{"compound": "UNCl", "space_group": "P4/nmm", "system": "at 600 K", "method": "r2SCAN meta-GGA", "lattice thermal conductivity within one 100 nm grain (a) [W/(m K)]": 3.8, "lattice thermal conductivity within one 100 nm grain (b) [W/(m K)]": 3.8, "lattice thermal conductivity within one 100 nm grain (c) [W/(m K)]": 0.36}
{"compound": "rhombohedral zinc tungsten fluoride ZnWF₆", "space_group": "#148", "method": "r²SCAN+U", "mean phonon frequency (Zn) [cm-1]": 186, "mean phonon frequency (W) [cm-1]": 176, "mean phonon frequency (F) [cm-1]": 285}